First-principles data

When ZrNiAs [P-6m2] is calculated with r²SCAN, the number of electrons in occupied 4d states per Zr atom is 3.1, the barycentre of the filled part of the Zr 4d band referenced to the Fermi energy is -2.63 eV, the number of electrons in occupied 3d states per Ni atom is 8.8, the barycentre of the filled part of the Ni 3d band referenced to the Fermi energy is -2.30 eV, the number of electrons in occupied 4s states per As atom is 1.5 and the barycentre of the filled part of the As 4s band referenced to the Fermi energy is -12.41 eV. When SrCuGaSi$_2$ [#119] is calculated with r²SCAN, the number of electrons in occupied 3p states per Si atom is 3.3 and the barycentre of the filled part of the Si 3p band referenced to the Fermi energy is -3.61 eV. We ran r²SCAN on Cs$_{13}$Rb [#148] and found that its number of electrons in occupied 5p states per Cs atom is 6.0, its barycentre of the filled part of the Cs 5p band referenced to the Fermi energy is -11.27 eV, its number of electrons in occupied 4p states per Rb atom is 6.0 and its barycentre of the filled part of the Rb 4p band referenced to the Fermi energy is -13.65 eV. We ran r²SCAN on CrPd$_5$Bi [#123] and found that its number of electrons in occupied 3d states per Cr atom is 4.8, its barycentre of the filled part of the Cr 3d band referenced to the Fermi energy is -1.66 eV, its number of electrons in occupied 4d states per Pd atom is 9.4, its barycentre of the filled part of the Pd 4d band referenced to the Fermi energy is -2.81 eV, its number of electrons in occupied 6s states per Bi atom is 1.7 and its barycentre of the filled part of the Bi 6s band referenced to the Fermi energy is -11.45 eV.